Calculated properties

r²SCAN run on low-density a-InGaZnO4 model with ρ = 5.24 g·cm⁻³, O atom (bonded to 1 In and 2 Ga; 3.23 Å from the defect) at interstitial H (charge -1; as H on metal; nearest metals In at 1.9 Å, In at 2.1 Å, Ga at 3.1 Å, Zn at 3.3 Å and Zn at 3.5 Å) (remark: such values missed their lab check; a learned potential made the glass; usually not the lowest form at this charge) finished: C_Q (e²qQ/h) of ¹⁷O = 5.38 MHz, asymmetry ηQ of the quadrupole coupling tensor = 0.80